First-principles data

According to r2SCAN-D4/SMD//B3LYP-D4, the aqueous cleavage of the Si-Cl bond of SiH(SiH3)2-Cl (a cluster model of silicon after a halogen's etch) by OH⁻ (3 further explicit waters, etchant at 1 mol/L, direct path with no adduct) (remark: this method missed its lab check; the change with temperature is unreliable; rough, as its top isn't a saddle) has a log10 of the Eyring rate per bond in s⁻¹ (80 °C, 1 mol/L of etchant) of 6.1.

According to a mean-field microkinetic model on rev-vdW-DF2 (worse than guessing on published processes), Ru growth on Ru(0001) by thermal ALD, half-cycle A: Ru$_3$(CO)$_{12}$, half-cycle B: H$_2$O (doses: 10 Pa for 2 s then 100 Pa for 10 s, with 5 s purges) (remark: this model missed its lab check; the model has no sink for the precursor's carbon, so any that stays limits growth; unlimited, CVD-like growth from an endless supply of gas) has a net Ru growth per cycle (100 °C) of 1.7 atoms/nm².

According to r2SCAN with HSE06 band edges, the O$_\text{N}$ defect in α-silicon nitride [P31c] (6c Wyckoff site, 3 Si neighbors at an average of 1.73 Å, chemical potentials referenced to the elemental phases (Δμ$_i$ = 0)) (remark: not checked against measurements) has a formation energy with Fermi level in mid gap of -0.71 eV and a most stable charge with Fermi level in mid gap of 1 e.

According to PBE0-D3(BJ), gaseous ReF2 has a Re-F distance (centre to ligand) of 1.913 Å, an intrinsic atomic orbital charge on the central Re of 1.20 e and a Bader charge on the central Re of 1.41 e.

At the hybrid DFT (HSE06) level, the H$_\text{i}$ defect in c-boron nitride (charge 0, spin 1/2, about C3v symmetry, nucleus: H with 1 N at 1.05 Å and 1 B at 1.31 Å, part of the defect, 1.31 Å from the atom with the most spin) shows an isotropic ¹H hyperfine coupling a of 15.0 MHz, an axial ¹H hyperfine coupling b (A∥ = a + 2b) of 55.9 MHz, a net spin on the atom (in its Voronoi cell) of 0.153 electrons, a net s spin on the atom (in its PAW sphere) of 0.008 electrons and a net p spin on the atom (in its PAW sphere) of 0.044 electrons.

According to optB88-vdW//rev-vdW-DF2, an adlayer of NH on Si-terminated TiSi(210) (axes b < c < a) (0.97 nm² cell) (remark: not checked against measurements) has a mean formation energy per adsorbate (12.3 per nm², against NH3(g) and H2(g)) of -0.49 eV.

According to r2SCAN-D4//ωB97X-D3(BJ), the gas-phase dissociation TiCl4(NCMe) → TiCl3(NCMe) + Cl (NCMe: acetonitrile) (remark: not checked against measurements) has a bond dissociation energy at 0 K of 3.46 eV.

According to ωB97M-V//ωB97X-D3(BJ), the gas-phase ion-pair formation e⁻ + SiMe(OSiH3) → Si(OSiH3)⁺ + CH3⁻ + e⁻ (remark: not checked against measurements) has a thermochemical threshold energy at 0 K of 9.23 eV.

According to DFT (r2SCAN), the Ru$_\text{Ti}$ defect in tetragonal perovskite lead titanate has a distance from the Ru atom to its nearest neighbour, O (charge +2) of 1.76 Å, a displacement of the Ru atom from the lattice site (charge +2) of 0.28 Å, a distance from the Ru atom to its nearest neighbour, O (charge +1) of 1.81 Å, a displacement of the Ru atom from the lattice site (charge +1) of 0.28 Å, a distance from the Ru atom to its nearest neighbour, O (charge 0) of 1.81 Å and a displacement of the Ru atom from the lattice site (charge 0) of 0.27 Å.

At the HSE06 on r2SCAN geometries level, an O atom (neighbours Ga at 1.83 Å (which has 3 O), Ga at 1.88 Å (5 O), Ga at 1.98 Å (5 O); 2.91 Å from the defect) at an O vacancy (charge +1; the missing O was bonded to 3 Ga; nearest metals Ga at 1.9 Å, Ga at 2.2 Å, Ga at 2.6 Å, Ga at 2.7 Å and Ga at 2.9 Å) in Ga$_2$O$_3$ in the amorphous state (remark: a learned potential made the glass; this form is never the stable one in HSE06) shows a net s spin on the atom (in its PAW sphere) of 0.005 electrons and a net p spin on the atom (in its PAW sphere) of 0.061 electrons.

According to PBEsol + harmonic transition-state theory on rescaled r2SCAN geometries and vibrations, an additional C atom in a-W$_2$N (averaged over cells, tunneling neglected) (remark: not checked against measurements; the glass itself settled at a site, which makes this unsure; for H in metallic glasses such barriers are mostly above the measured ones; a learned potential made the glass; may be off by several orders of magnitude) has a log10 of the diffusivity in m²/s (25 °C) of -54.4, a log10 of the diffusivity in m²/s (100 °C) of -44.8 and a log10 of the diffusivity in m²/s (400 °C) of -27.8.

According to r2SCAN on r2SCAN+rVV10 geometries, an F atom (bonded to Si of the surface) of reacted WF6 (split into F5W (on O) and F (on Si)) on a-SiO$_2$ functionalized with OH at 4.1 groups/nm² (at a coverage of 0.69/nm²) (remark: one small patch, and a learned potential made the glass; the surface is metastable, as it has a lower form; other products may be lower) has a Bader charge of F (ground state) of -0.85 e, a Bader charge of F (with the core hole, counting its charge) of -0.02 e and an adsorbate's gain of Bader electrons with the core hole (which overstates the charge transfer) of 0.12.

At the rev-vdW-DF2 level, gaseous WCl5 in the saturated vapor over solid W2Cl10 (molecular crystal, space group P-1, 1 formula unit per primitive cell, hypothetical packing copied from the Mo analogue) (remark: this method missed its lab check on differences between like compounds; melting and decomposition are ignored; the crystal's vibrations may need more k-points; the crystal's electronic state is unsure; this functional's sublimation energies depend on the pseudopotentials) shows a mole fraction (at the temperature where the vapor pressure is 1 Torr) of 1.

At the a collision-limit estimate on r2SCAN-D4//PBE0-D3(BJ) level, the gas-phase reaction W(NtBu)2(OiPr)2 → W(NtBu)2(OiPr) + OiPr (remark: not checked against measurements) shows a log10 of an upper bound on the high-pressure rate constant in s⁻¹ (200 °C) of -25.1, a log10 of an upper bound on the high-pressure rate constant in s⁻¹ (300 °C) of -17.0 and a log10 of an upper bound on the high-pressure rate constant in s⁻¹ (400 °C) of -11.3.

At the DFT (r2SCAN) level, an O atom (neighbours Ga at 1.94 Å (which has 5 O), In at 2.01 Å (5 O), In at 2.06 Å (4 O); 3.83 Å from the defect) at interstitial H (charge -1; as H on metal; nearest metals In at 1.9 Å, In at 1.9 Å, In at 2.8 Å, In at 3.0 Å and In at 3.3 Å) in amorphous indium-gallium oxide (2:1 In:Ga) (remark: not checked against measurements; a learned potential made the glass; usually not the lowest form at this charge; includes a lasting rearrangement of the glass; without the cell's charged background, about 0.2 eV higher per unit of positive charge; with the core hole its sign may differ) shows an initial-state O 1s binding-energy shift (relative to its element's mean in the defect-free film) of -0.35 eV and an initial-state O 1s binding-energy shift (relative to the same atom without the defect) of -0.85 eV.

According to LC-ωPBE-D3(BJ)/SMD//B3LYP-D4, Si-F bond breaking in SiF$_3$-F (etchant: NH$_3$, solvent: water) (plus 3 explicit H2O, etchant conc. 1 M, proceeding associatively) (remark: this method missed its lab check) has a Gibbs energy barrier at 25 °C (largest rise from the reactants or any minimum reached first) of 76.3 kJ/mol and a log10 of the Eyring rate per bond in s⁻¹ (25 °C, 1 mol/L of etchant) of -0.6.

At the LAK + Boltzmann transport with a constant mean free path level, hexagonal SrCu [P6$_3$/mmc] (after r2SCAN structural relaxation) (remark: not checked against measurements; without dispersion, so weakly bound layers or chains may lie too far apart) shows a transverse orbital magnetoresistance Δρ/ρ (averaged over three axes, with field times mean free path at 100 T nm) of 3.3 %, a transverse orbital magnetoresistance Δρ/ρ (averaged over three axes, with field times mean free path at 1000 T nm) of 71 %, a longitudinal orbital magnetoresistance Δρ/ρ (averaged over three axes, with field times mean free path at 100 T nm) of 1.2 % and a longitudinal orbital magnetoresistance Δρ/ρ (averaged over three axes, with field times mean free path at 1000 T nm) of 23 %.

At the PBE0-D3(BJ)/SMD//B3LYP-D4 level, the aqueous cleavage of the B-F bond of [B(OH)3-F]⁻ by OH⁻ (3 further explicit waters, etchant at 1 mol/L, dissociative path) (remark: this method missed its lab check; continuum solvation is poor at so high a charge) shows a Gibbs energy of the reactant complex relative to the separated reactants (25 °C) of 35.8 kJ/mol, a Gibbs energy of the first transition state relative to the separated reactants (B-F breaks, 25 °C) of 51.9 kJ/mol, a Gibbs energy of the intermediate relative to the separated reactants (with the bond broken and nothing in its place, 25 °C) of 14.4 kJ/mol, a Gibbs energy of the second transition state relative to the separated reactants (B-O forms and H transfer, 25 °C) of 56.2 kJ/mol and a Gibbs energy of the product complex relative to the separated reactants (25 °C) of 2.8 kJ/mol.

At the rev-vdW-DF2 level, gaseous BCl3 (from the crystal with space group P63/m, 2 formula units per primitive cell) shows a dipole moment of 0.00 D, a lowest harmonic wavenumber of 245 cm-1 and a mean B-Cl bond length of 1.744 Å.

According to RPBE//r2SCAN+rVV10, the reaction BuCN → C5H8N* + H* (by C-H scission; BuCN = pentanenitrile) on clean (110) surface of tungsten (1.13 nm² supercell) (remark: r2SCAN+rVV10 missed its lab check on barriers) has an activation barrier (from the adsorbed state) of 1.05 eV and a transition-state energy (relative to the separated reactants) of -1.20 eV.

At the transition-state theory on HSE06-D3(BJ)//r2SCAN+rVV10 level, tetrakis(tert-butoxo)hafnium adsorbed on OH-terminated a-WO$_3$ (4.1 OH/nm²) as a model for tungsten native oxide (1.46 nm² supercell) (remark: not checked against measurements; one patch of a glass that a learned potential made) shows a Arrhenius activation energy of molecular desorption (250 °C) of 1.30 eV, a log10 of the rate constant of molecular desorption in s⁻¹ (150 °C) of 5.3, a log10 of the rate constant of molecular desorption in s⁻¹ (250 °C) of 8.3, a log10 of the rate constant of molecular desorption in s⁻¹ (350 °C) of 10.3 and a log10 of the rate constant of molecular desorption in s⁻¹ (450 °C) of 11.8.

At the r2SCAN-D4/SMD//B3LYP-D4 with 12 explicit outer waters level, the aqueous half-reaction [CuI(H2O)4]⁺ + e⁻ ⇌ [CuI(H2O)3] + H2O (remark: the method's mean absolute error on like measurements is 0.30 V) shows a standard reduction potential vs SHE of 0.24 V.

At the scalar-relativistic Hartree-Fock level, an isolated pair of neutral Rb and Pt atoms (lowest electronic state found, relative to the separate atoms) (remark: not checked against measurements; lacks spin-orbit coupling, which matters here) shows an interaction energy (1.1 Å apart) of 150.4 eV, an interaction energy (1.2 Å apart) of 95.81 eV, an interaction energy (1.3 Å apart) of 61.54 eV, an interaction energy (1.4 Å apart) of 39.63 eV, an interaction energy (1.5 Å apart) of 25.46 eV and an interaction energy (1.6 Å apart) of 16.29 eV.

According to ωB97M-V//ωB97X-D3(BJ), the gas-phase dissociation SiH3(hfac)⁺ (in loosely held pieces) → SiH2(hfac) + H⁺ (hfac: hexafluoroacetylacetonato) (remark: not checked against measurements) has a dissociation energy at 0 K of 5.92 eV.

At the r2SCAN+rVV10 level, a NaCl-type MgO–CaO superlattice with (110) orientation (3 and 1 cation planes in turn, stress-free, space group Pmmm, pseudocubic axes a ≤ b) (remark: not checked against measurements) shows a lattice constant a of 4.343 Å, a lattice constant b of 4.343 Å, a lattice constant c of 4.407 Å, a volume per formula unit of 20.78 Å³ and a largest deviation of a cell angle from 90° of 0.6 degrees.

According to B2GP-PLYP-D3(BJ)//ωB97X-D3(BJ), the gas-phase ion-pair formation e⁻ + TiCl3(NEtMe) → TiCl2(NEtMe)⁺ (rearranged) + Cl⁻ + e⁻ (remark: not checked against measurements) has a thermochemical threshold energy at 0 K of 7.95 eV.

At the HSE06 (relaxed in HSE06) level, interstitial H in loosely packed, low-density amorphous InGaZnO$_4$ (4.75 g/cm³) (168-atom supercell, sample 2) (remark: a learned potential made the glass; the activation energy is too high, to judge by measurements) shows a long-range migration barrier from the deepest site (charge +1) of 1.76 eV.

At the DFT (r2SCAN) level, an As dangling bond (back-bonded to two Ga and one Al) near the Al$_2$O$_3$/As-terminated GaAs(001) interface (1.0 Å into the GaAs from interface 2, the lower As-terminated (001) face of GaAs against Al2O3, total charge 0, reaction: among the atoms of As• + HF, a step that breaks As-H and Al-F and forms As-H and Al-F) (remark: one path at one site in one model; an end point may not be fully relaxed; not checked against measurements) shows an energy of the initial state relative to the neutral passivated site alone and a free H atom of -3.10 eV and an energy of the final state relative to the neutral passivated site alone and a free H atom of -1.97 eV.

According to scalar-relativistic Hartree-Fock, the I–Xe pair (neutral atoms, isolated) (pair energy minus the sum of the isolated-atom energies, lowest state found) (remark: not checked against measurements) has an interaction energy (0.8 Å apart) of 832.2 eV, an interaction energy (0.9 Å apart) of 538.5 eV, an interaction energy (1 Å apart) of 354.7 eV, an interaction energy (1.1 Å apart) of 240.7 eV, an interaction energy (1.2 Å apart) of 168.0 eV and an interaction energy (1.3 Å apart) of 119.8 eV.

At the r2SCAN+rVV10//rev-vdW-DF2 level, SiCl/RhSi(011) adlayer system with Si termination (MnP-type, b < a < c) (surface cell area 1.58 nm²) (remark: not checked against measurements; at best metastable in rev-vdW-DF2; lies above a mixture of thinner and denser layers in rev-vdW-DF2) shows a mean formation energy per adsorbate (8.2 per nm², against SiH4(g), HCl(g) and H2(g)) of -1.48 eV and a mean formation energy per adsorbate (8.8 per nm², against SiH4(g), HCl(g) and H2(g)) of -1.41 eV.

At the HSE06 on r2SCAN+rVV10 geometries level, cubic zinc-blende AlN with 16.7% of the cations substituted by In (relaxed lattice parameters and positions (zero stress), one Al$_{40}$In$_8$N$_{48}$ SQS, no configurational averaging) (remark: not checked against measurements) shows an energy relative to the wurtzite phase of 37.8 meV per formula unit.

According to PBEsol + non-self-consistent spin-orbit coupling on rescaled r2SCAN geometries, a free-standing [110] NW (diameter 0.8 nm) of cubic PtAl [P2$_1$3] (24 atoms per unit cell, composition Al$_{12}$Pt$_{12}$, T = 300 K, transport along the wire axis) (remark: not checked against measurements) has a ballistic conductance of 2.86 G₀, a ballistic conductance per cross-sectional area of 0.441 ×10¹⁵ S/m², a ratio to the bulk's ballistic conductance per area of 2.21 and a ratio to the bulk's conductivity (at the same constant relaxation time) of 1.22.